Computed values

At the DD-RSH-CAM level, the point defect Pdᵢ in 4H-CSi (space group P6₃mc) (remark: a lower state may be missing; this method missed its lab check on levels) shows a FWHM at room temperature of the luminescence from electron capture by a centre of charge +1 of 0.45 eV.

At the DD-RSH-CAM level, the point defect Ti_Li in ferroelectric LiNbO₃ (space group R3c) (remark: this method missed its lab check on levels) shows a luminescence band width at room temperature for capture of a hole by the defect with charge +2 of 0.78 eV.